DFT results

With r²SCAN, we obtain for Bi at the Ge position (BiGe) (8-fold site) in La₂ScRh₄Ge₃ in C222 (substitution level 1/9) a substitution energy E_sub of 0.51 eV. With r²SCAN, we obtain for Sb at the Mo position (SbMo) (11-fold site) in Mo₃Al₈ in C2/m (substitution level 1/9) a substitution energy E_sub of 3.62 eV. Calculations on Si substituting for As in MgZnSn2As4 in I-4 (1 in 16) with GGA-PBEsol yield a substitution energy E_sub of 1.43 eV. With BLYP, we obtain for I substituting for S (6-fold site) in BaHfS3 in Cmmm (1 in 18) (remark: doubtful: it includes the strain energy of another functional's geometry) a substitution energy E_sub of 1.41 eV. With PET-OMAD-S (machine-learned potential), we obtain for Sn at the Ga position (SnGa) in BaAu₂GaGe in Cmme (substitution level 1/6) a substitution energy E_sub of -0.03 eV. Calculations on Cu at the Zn position (CuZn) (site 2 of 3) in Ba₂Zn₄AlSn₃ in C222 (substitution level 1/12) with GGA-PBEsol yield a substitution energy E_sub of 0.25 eV. Calculations on Cd substituting for Sn (7-fold site) in Pt3Sn2 in Cmcm (1 in 12) with PET-MAD-S 1.6 (machine-learned potential) yield a substitution energy E_sub of 0.92 eV. Calculations on Sr at the Ba position (SrBa) in BaPtZn in P6₃/mmc (substitution level 1/8) with vdW-DF3-opt1 yield a substitution energy E_sub of -0.08 eV. Calculations on Ru at the Fe position (RuFe) in FePt₂Sn₄ in P1̄ (substitution level 1/4) with HSE yield a substitution energy E_sub of -0.13 eV. Calculations on Ni at the Co position (NiCo) in CoSi₄ in P3₁21 (substitution level 1/6) with r²SCAN+rVV10 yield a substitution energy E_sub of 0.48 eV. With r²SCAN, we obtain for Li at the Ge position (LiGe) in A15 triniobium germanide in Pm3̄n (substitution level 1/8) a substitution energy E_sub of 2.98 eV. With MACE-MPA-0 (machine-learned potential), we obtain for Re substituting for Mo (site 1 of 2) in TaW4Mo3 in Pmmm (1 in 12) a substitution energy E_sub of 0.00 eV. Calculations on As at the P position (AsP) (site 2 of 2) in zirconium monophosphide (ZrP) in R3m (substitution level 1/14) with r²SCAN+SOC yield a substitution energy E_sub of 0.69 eV. Calculations on Ag substituting for Au in Ni2AuSe3 in P-3m1 (1 in 6) with HSE yield a substitution energy E_sub of -0.43 eV. Calculations on Li at the Zn position (LiZn) (next to 3 Pd) in Ba₄PdCuZn₂ in P6̄m2 (substitution level 1/8) with r²SCAN+rVV10 yield a substitution energy E_sub of 0.49 eV. Calculations on Al at the vanadium position (Al_V) in AlB2-type vanadium diboride (substitution level 1/8) with GGA-PBEsol yield a substitution energy E_sub of 2.60 eV.